formula & symmetry & case & functional & remark & E_vac − EF [eV] \\
\hline
Sc4Co2Cu & #166 & (0001)-oriented surface, film thickness 21.1 Å & r2SCAN & - & 2.80 \\
TiCoGe & #62 & (100)-oriented surface, film thickness 12.3 Å & LDA & - & 3.05 \\
TiMo2Al2 & #127 & (100)-oriented surface, film thickness 10.1 Å & rev-vdW-DF2 & - & 4.39 \\
CuInSn & #166 & (11-20)-oriented surface, film thickness 4.5 Å & r2SCAN & - & 4.21 \\
MoRh2Al & #123 & (110)-oriented surface, film thickness 6.0 Å & r2SCAN & - & 4.66 \\
Ti3VC2N2 & Cm & (010) surface, 4.5 Å film & r2SCAN & - & 3.75 \\
InAu2Sb & #123 & (110)-oriented surface, film thickness 8.4 Å & HSE06 & doubtful & 4.21 \\
CoPdNi2 & #119 & (100)-oriented surface, film thickness 5.4 Å & rMS-RPBEl & - & 4.54 \\
Au2InSn & - & thin film exposing the (11-20) face, around 8 Å in thickness, indices relative to the ordered structure's axes & PBEsol & - & 4.33 \\
ScPtPdIn & #216 & (110)-oriented surface, film thickness 6.9 Å & PBEsol & - & 4.24 \\
Nb3Rh7 & #12 & (100)-oriented surface, film thickness 13.7 Å & OFR2 & - & 3.99 \\
Ga8Sn & #139 & (101)-oriented surface, film thickness 8.0 Å & HSE12 & - & 4.25 \\
Ir2Sn3 & #15 & (010)-oriented surface, film thickness 9.0 Å & r2SCAN & - & 4.27 \\
InAuZrTe3 & Cmcm & (010) surface, 14.9 Å film & PBEsol & - & 4.04 \\
Sc3NiGa3Ge2 & P-62m & (10-10) surface, 11.4 Å film & LDA & - & 3.69 \\
TiNbVIr & - & thin film exposing the (110) face, thickness t ≈ 13 Å & SG4 & - & 4.37 \\
CaNbB4 & - & thin film exposing the (11-20) face, thickness of about 8 Å, with substitution of the outermost Ca by Mg & HSE06 & - & 4.42 \\
LaCoGeN & #129 & (100)-oriented surface, film thickness 3.8 Å & HSE06 & doubtful & 3.00 \\
SnSb3Te6 & - & Te-site Cl (Cl_Te) (site 3 of 6) in a sheet, 1 out of 12 & r2SCAN & doubtful & 4.93 \\
cobalt distannide & - & thin film exposing the (100) face, thickness of about 13 Å, with substitution of the outermost Sn by Sc & PBEsol & - & 2.67 \\
Mg3Ir2PdIn3 & - & thin film exposing the (10-10) face, film thickness ~13 Å, plane indexed on the ordered lattice, Ga replacing the outermost In atoms & PBEsol & - & 4.09 \\
Fe2CoPtB2 & #42 & (110)-oriented surface, film thickness 5.5 Å & r2SCAN & - & 4.42 \\
CrRh2 & #189 & (10-10)-oriented surface, film thickness 6.1 Å & r2SCAN & doubtful & 4.74 \\
Pb2SnS2Te & #164 & (11-20)-oriented surface, film thickness 6.4 Å & r2SCAN & - & 4.02 \\